{"compound": "K₂AlF₆", "space_group": "P-3m1", "system": "external pressure of 20 GPa", "method": "r2SCAN", "atomic volume [Å^3/atom]": 10}
{"compound": "gray arsenic", "space_group": "R-3m", "system": "external pressure of 2 GPa", "expt.": "As (gray arsenic (α), R-3m) at ambient pressure: density = 5.73 g/cm³; As (trigonal, R-3m) at ambient pressure: a = 3.76, c = 10.548 Å", "method": "r²SCAN+D3(BJ)", "a-axis length [Å]": 3.745, "lattice constant c [Å]": 10.17, "ρ [g/cm^3]": 6.040, "average distance from each atom to its closest neighbor [Å]": 2.506, "shortest As nearest-neighbour distance [Å]": 2.506, "largest As–ligand distance in the first coordination shell [Å]": 2.506}
{"compound": "ZrGa₂F₈", "space_group": "C2/m", "method": "r2SCAN", "formation energy [eV atom⁻¹]": -3.2}
{"compound": "ZnGa₂SnO₆", "space_group": "R3", "system": "uniaxial strain ∥ [11-20]: +3%, transverse dimensions constant", "method": "LDA", "calculated VBM–CBM gap [eV]": 1.6}
{"compound": "UFe₂P₂", "space_group": "P4/nmm", "system": "(001) in-plane biaxial strain of +1.5%", "method": "PBEsol+SOC", "mean density of states in a window of roughly ±0.2 eV centred on E_F [states/eV per atom]": 1.293, "largest local spin magnetic moment μ_spin [Bohr magnetons]": 0.108, "maximum on-site orbital magnetic moment (absolute value) [Bohr magnetons]": 0.142}
{"compound": "CrAl2", "space_group": "Pnma", "system": "spins ferromagnetic", "method": "SOGGA", "mean density of states in a window of roughly ±0.4 eV centred on E_F [states/eV per atom]": 0.553, "degree of spin polarisation around E_F [%]": -9.10, "largest local spin magnetic moment μ_spin [Bohr magnetons]": 1.540}
{"compound": "Mo₂VSe₂Te₄", "space_group": "P3m1", "system": "(0001) in-plane biaxial strain of -1%", "method": "r²SCAN+rVV10", "largest local spin magnetic moment μ_spin [Bohr magnetons]": 1.235, "strain energy per atom [meV atom⁻¹]": 2.554, "direction-averaged in-plane stress σ_ip (positive for tension) [GPa]": -1.633}
{"compound": "W₄IrPtNi₂Al₈", "space_group": "Fmm2", "method": "r2SCAN", "atomic volume [Å^3/atom]": 14}